At the DFT (r2SCAN) level, NiAl (CsCl prototype), Σ5 (310)[001] symmetric tilt GB, Cu on Ni site (Ni-site substitution, d = 2.0 Å from the GB plane, GB area per solute 0.78 nm²) (remark: not checked against measurements) shows an impurity segregation energy with respect to a substitutional lattice site in bulk NiAl (negative if bound) of -0.09 eV.